Computed values

Crystal & Theory & Remark & Result \\
\hline
C0.7H0.2Si0.1 glass (mass density 2.401 g cm⁻³) & r2SCAN+rVV10 & a learned potential made the glass & Young's modulus E 230 GPa; mean number of nearest neighbours 3.45; average bond length 1.599 Å; formation energy E_f 0.360 eV per atom; pressure 7.3 GPa \\
amorphous Ge0.15Sb0.25Se0.6 & r2SCAN with HSE06's shift & a learned potential made the glass; this method failed a lab check: Tauc gap, between like materials & calculated Tauc bandgap Eg 1.51 eV \\
amorphous B-C-Si-H (41 at.% C, 10 at.% Si and 7 at.% H, balance B, density 2.721 g/cm³) & r2SCAN with HSE06's shift & a learned potential made the glass; this method failed a lab check: refractive index & n(633 nm) 2.977 \\
amorphous As20Sb20Se60 & HSE06 & a learned potential made the glass & calculated energy gap excluding band tails 2.00 eV \\